{"compound": "OSn", "space_group": "Cmce", "system": "started as Cmc21", "method": "DFT (LDA)", "remark": "doubtful: it includes the strain energy of another functional's geometry", "energy relative to the Cmce structure [meV/atom]": -0.020}